First-principles data

formula	space group	system	method	remark	result
Au6Sn3Bi	Cmc21	(010)-oriented surface, 10.8 Å slab	HSE06 hybrid DFT	doubtful	density of states within about 0.2 eV of the Fermi level 0.246 states/eV per atom
Mn2AlSi	I4/mmm	-	r2SCAN meta-GGA	-	density of states within about 0.2 eV of the Fermi level 0.420 states/eV per atom; mean Fermi velocity 4.875 10⁵ m/s; spin polarisation near the Fermi level -33.12 %; largest spin moment on one atom 2.533 μB